EuFCl in P4/nmm, (100) surface, 6.0 Å film | r²SCAN | largest spin moment on one atom: 6.872 μB
InSb$_3$S$_2$Te$_4$ in No. 1, nanosheet, 1-layer slab | PET-OMat-S (machine-learned potential) (remark: doubtful: it includes the strain energy of another functional's geometry) | energy of formation: -0.17 eV per atom
Ga$_4$CoRh$_3$ in No. 123 | GGA-PBEsol | energy of formation: -0.61 eV per atom
In$_8$PAs$_6$Sb in No. 8, neutral vacancy on the As sublattice (VAs) (site 4 of 6), 32 atoms per supercell | rev-vdW-DF2 | calculated gap between filled and empty levels: 0.000 eV
Ag3AsO4 in P-1, neutral O vacancy (site 3 of 4), 32-atom cell, from the pure elements | GGA-PBEsol | defect formation energy: 1.50 eV
ordered In$_{0.25}$Al$_{0.75}$P in No. 115, neutral vacancy on the In sublattice (VIn), 64 atoms per supercell | TM | net spin moment of the cell: 1 μB | largest spin moment on one atom: 0.088 μB
AlGa$_4$Sc$_3$As$_8$ in No. 6 | GW (G₀W₀@r²SCAN) | calculated band gap: 1.53 eV
Rh2In3, (0001) film, about 11 Å thick, with Ga for the outermost In | r²SCAN | work function: 4.77 eV
SnInNi$_3$S$_2$ in No. 166 | GGA-PBEsol | density of states within about 0.4 eV of the Fermi level: 0.484 states/eV per atom
(010) Ni$_2$Pd$_4$Ge$_2$Si surface in No. 38, 10.9 Å thick layer | LDA | calculated band gap: 0.00 eV
(100) GaAu$_2$CaGe surface in No. 129, 8.6 Å thick layer | v2-sregTM (remark: doubtful) | density of states within about 0.2 eV of the Fermi level: 0.486 states/eV per atom
Tl$_3$OAt in No. 194, neutral vacancy on the At sublattice (VAt), 30-site supercell, all Δμ = 0 relative to the elemental phases | GGA-PBEsol | defect formation energy: 2.29 eV